formula	symmetry	system	theory	WF [eV]
Ta5Mo4B2	Cmmm	(131) surface	r2SCAN	4.4
Li2PdSi (101)	P42/mmc, No. 131	-	r2SCAN	2.7
ScTi3C4	Pm-3m	(211) surface	r2SCAN	2.5
RaAg (150)	Cmcm, No. 63	-	r2SCAN	2.3
Ta4WGa3C	P6322	(21-30) surface	r2SCAN	4.7
K2Zn2As2Br (103)	I4/mmm, No. 139	-	r2SCAN	2.5
Hf2InP (10-12)	P63/mmc, No. 194	-	r2SCAN	3.5
TaPd2 (010)	Immm, No. 71	-	r²SCAN+rVV10	4.9
LiGa2Al (211)	P4/mmm, No. 123	-	r2SCAN	4.0
Li7Si2 (10-10)	P-3m1, No. 164	-	r2SCAN	3.0
Hf2O (201)	Pnnm, No. 58	-	r2SCAN	3.1
PrReOsSi2 (001)	I-4m2, No. 119	-	r2SCAN	2.3
NaLi2Ga	Fm-3m	(110) surface	r2SCAN	3.2
TbScSe2 (201)	C2/m, No. 12	-	r2SCAN	3.2
kotulskite (palladium monotelluride)	-	(20-21) facet	r2SCAN	4.9
Ca2Au5Zn5	Pmmm	(012) surface	r2SCAN	3.5